compound	case	theory	remark	log10 of the upper limit to the high-pressure-limit rate constant (s⁻¹) at 200 °C	log10 of the upper limit to the high-pressure-limit rate constant (s⁻¹) at 300 °C	log10 of the upper limit to the high-pressure-limit rate constant (s⁻¹) at 400 °C
gas-phase reaction BCl2(hmds) → BCl2 + hmds	hmds: bis(trimethylsilyl)amido	a collision-limit estimate on ωB97M(2)//PBE0-D3(BJ)	not checked against measurements	-40.2	-29.5	-22.0